Calculated properties

clean Ru(0001), reaction CoCp(CO)2 → Co(C5H5)(CO)* + CO* (CoCp(CO)2 = dicarbonyl(cyclopentadienyl)cobalt) at a full inhibitor layer of acetic acid (bound by AcOH → C2H3O2* + ½ H2; 7.6 per nm²), 1.57 nm² supercell
functional: rev-vdW-DF2//r2SCAN+rVV10
remark: not checked against measurements; from a constrained structure, not a true saddle; its electronic state is in doubt; the inhibitors move aside, over an unknown barrier
transition-state energy referenced to the reactants at infinite separation: 6.53 eV
energy barrier with respect to the adsorbed state: 6.91 eV

clean Mo(110), reaction MoCl5 → MoCl4* + Cl* at a full inhibitor layer of butyltrihydroxysilane (bound by Si(nBu)(OH)3 → SiC4H11O3* + ½ H2; 5.2 per nm²), 1.54 nm² supercell
functional: optB88-vdW//r2SCAN+rVV10
remark: not checked against measurements; includes a rearrangement of the surface; the inhibitors move aside, over an unknown barrier; the reference layer relaxed to a lower form; the top may be a constrained point on the way into the layer
transition-state energy referenced to the reactants at infinite separation: 1.75 eV

bare TiN(100), reaction MoO2(acac)2 → C10H13MoO6* + H* (by C-H scission, on the surface's metal atoms; MoO2(acac)2 = bis(acetylacetonato)dioxomolybdenum) at a full inhibitor layer of aniline (bound by aniline → C6H6N* + ½ H2; 4.5 per nm²), less one molecule per cell,, 1.78 nm² cell
functional: rev-vdW-DF2//r2SCAN+rVV10
remark: not checked against measurements; from a constrained structure, not a true saddle; other bonds change too
transition-state energy referenced to the reactants at infinite separation: 0.41 eV
change in transition-state energy on inhibition, inhibited minus uninhibited, most favourable site on each surface: 3.80 eV

amorphous HfO2 with 6.7 OH per nm², reaction O-H* + ZrCp(NMe2)3 → O-Zr(C5H5)(NMe2)2* + HNMe2 (ZrCp(NMe2)3 = (cyclopentadienyl)tris(dimethylamido)zirconium) at a full inhibitor layer of (dimethylamino)trimethylsilane (bound by SiMe3(NMe2) + H* → SiC3H9* + C2H7N; 2.5 per nm²), less one molecule per cell,, 1.19 nm² cell
functional: r2SCAN+rVV10
remark: not checked against measurements; a higher saddle may lie on the way; an unconfirmed saddle; one patch of a glass that a learned potential made
transition-state energy referenced to the reactants at infinite separation: -0.55 eV
energy barrier with respect to the adsorbed state: 0.59 eV

a-SiO2 with an OH site density of 4.1 sites/nm², reaction O-H* + RuCpEt(CO)2 → O-RuEt(CO)2* + CpH (RuCpEt(CO)2 = dicarbonyl(cyclopentadienyl)(ethyl)ruthenium) at a full inhibitor layer of bis(dimethylamino)dimethylsilane (bound by SiMe2(NMe2)2 + H* → SiC4H12N* + C2H7N; 2.1 per nm²), less one molecule per cell,, 1.45 nm² supercell
functional: optB88-vdW//r2SCAN+rVV10
remark: not checked against measurements; one patch of a glass that a learned potential made; the reference layer relaxed to a lower form; the slab has a lower form
transition-state energy referenced to the reactants at infinite separation: 1.05 eV
energy barrier with respect to the adsorbed state: 2.07 eV
change in transition-state energy on inhibition, inhibited minus uninhibited, most favourable site on each surface: 0.92 eV
ΔE, separated reactants → adsorbed products: 0.52 eV
reaction energy from the separated reactants to the separated products: 0.43 eV

bare W(110), reaction [C5H14NSi]* + ZrCp(NMe2)3 → NMe2* + [C5H14NSi]Zr(C5H5)(NMe2)2* (ZrCp(NMe2)3 = (cyclopentadienyl)tris(dimethylamido)zirconium) at a full inhibitor layer of (dimethylamino)trimethylsilane (bound by SiMe3(NMe2) → SiC5H14N* + ½ H2; 2.0 per nm²), 1.48 nm² cell
functional: rev-vdW-DF2//r2SCAN+rVV10
remark: not checked against measurements; from a constrained structure, not a true saddle
transition-state energy referenced to the reactants at infinite separation: 2.52 eV
energy barrier with respect to the adsorbed state: 3.19 eV

a-MoO3 with 4.1 OH/nm² (Mo native oxide model), reaction Ru(tmm)(CO)3 → Ru(tmm)(CO)2* + CO (Ru(tmm)(CO)3 = tricarbonyl(trimethylenemethane)ruthenium) at a full inhibitor layer of bis(dimethylamino)dimethylsilane (bound by SiMe2(NMe2)2 + H* → SiC4H12N* + C2H7N; 2.0 per nm²), less one molecule per cell,, 1.46 nm² supercell
functional: optB88-vdW//r2SCAN+rVV10
remark: not checked against measurements; an unconfirmed saddle; one patch of a glass that a learned potential made
transition-state energy referenced to the reactants at infinite separation: 0.71 eV
energy barrier with respect to the adsorbed state: 1.86 eV
change in transition-state energy on inhibition, inhibited minus uninhibited, most favourable site on each surface: 0.22 eV

F-terminated amorphous Al2O3 (7.2 F nm⁻²), reaction [C6H7N]* + MoCl5 → [C6H7N]·MoCl5 at a full inhibitor layer of aniline (bound by aniline → aniline*; 0.9 per nm²), 1.11 nm² supercell
functional: HSE06-D3(BJ)//r2SCAN+rVV10
remark: not checked against measurements; one patch of a glass that a learned potential made; the slab has a lower form
transition-state energy referenced to the reactants at infinite separation: 0.12 eV
energy barrier with respect to the adsorbed state: 1.25 eV
ΔE, separated reactants → adsorbed products: -0.63 eV
reaction energy from the separated reactants to the separated products: 1.09 eV

bare Cu(111), reaction [C4H7O2]* + Hf(NMe2)4 → NMe2* + [C4H7O2]Hf(NMe2)3* (Hf(NMe2)4 = tetrakis(dimethylamido)hafnium) at a full inhibitor layer of butanoic acid (bound by nPrCOOH → C4H7O2* + ½ H2; 6.1 per nm²), less one molecule per cell,, 1.48 nm² cell
functional: r2SCAN+rVV10
remark: not checked against measurements
transition-state energy referenced to the reactants at infinite separation: 1.74 eV
energy barrier with respect to the adsorbed state: 2.36 eV

non-crystalline Si3N4 with 4.3 surface NH2 and 4.3 surface NH per square nanometer, reaction [C8H18O3P]* + Mo(CO)6 → [C8H18O3P]Mo(CO)5* + CO at a full inhibitor layer of octylphosphonic acid (bound by OctPO3H2 + NH2* → PC8H18O3* + NH3; 4.3 per nm²), 1.16 nm² supercell
functional: HSE06-D3(BJ)//r2SCAN+rVV10
remark: not checked against measurements; from a constrained structure, not a true saddle; its edge-sharing tetrahedra may be unusually reactive; one patch of a glass that a learned potential made; the slab has a lower form
transition-state energy referenced to the reactants at infinite separation: 4.34 eV
energy barrier with respect to the adsorbed state: 4.86 eV

clean Co(0001), reaction RuCp2 → C10H9Ru* + H* (by C-H scission; RuCp2 = bis(cyclopentadienyl)ruthenium), 0.84 nm² supercell
functional: optB88-vdW//r2SCAN+rVV10
remark: r2SCAN+rVV10 missed its lab check on barriers; a higher saddle may lie on the way
transition-state energy referenced to the reactants at infinite separation: -0.43 eV

bare NiSi(010), in the setting Pnma, whose b is the shortest axis, reaction MoO2Cl2 → MoOCl2* + O* at a full inhibitor layer of (dimethylamino)trimethylsilane (bound by SiMe3(NMe2) → SiC5H14N* + ½ H2; 0.9 per nm²), 1.13 nm² cell
functional: rev-vdW-DF2//r2SCAN+rVV10
remark: not checked against measurements; from a constrained structure, not a true saddle; the slab has a lower form
transition-state energy referenced to the reactants at infinite separation: -2.35 eV
change in transition-state energy on inhibition, inhibited minus uninhibited, most favourable site on each surface: -0.71 eV

OH-terminated wurtzite ZnO(0001) with a bridging hydroxyl density of 5.6 nm⁻², reaction Hf(NMe2)4 → Hf(NMe2)3* + NMe2* (Hf(NMe2)4 = tetrakis(dimethylamido)hafnium) at a full inhibitor layer of aniline (bound by aniline + OH* → C6H6N* + H2O; 4.9 per nm²), 1.44 nm² supercell
functional: r2SCAN+rVV10
remark: not checked against measurements; from a constrained structure, not a true saddle; the polar slab has an unscreened field
transition-state energy referenced to the reactants at infinite separation: 7.10 eV
energy barrier with respect to the adsorbed state: 7.80 eV
change in transition-state energy on inhibition, inhibited minus uninhibited, most favourable site on each surface: 10.12 eV

Si(110), with one H on each top Si atom, reaction Si-H* + Hf(NEtMe)4 → Si-Hf(NEtMe)3* + HNEtMe (Hf(NEtMe)4 = tetrakis(ethylmethylamido)hafnium), 1.25 nm² cell
functional: optB88-vdW//r2SCAN+rVV10
remark: r2SCAN+rVV10 missed its lab check on barriers; a higher saddle may lie on the way
transition-state energy referenced to the reactants at infinite separation: -0.26 eV